First-principles data

We ran DD-RSH-CAM on F on O's site in HfZrO4 [Cmmm] (on the 4g site with 1 Hf + 2 Zr neighbours at a mean 2.10 Å) (remark: a lower state may be missing; the carriers may be the host's own; a charge may not be stable; a further charge may be stable; this method missed its lab check) and found that its lowest stable charge is -1 e.

When interstitial Al in TiN [Fm-3m] is calculated with r2SCAN, the Bader charge of Al is 2.43 e, the magnetic moment of Al is 0.0 μB, the relaxation volume is 18.6 Å³, the shortest Al-N distance is 1.80 Å and the shortest Al-Ti distance is 2.27 Å.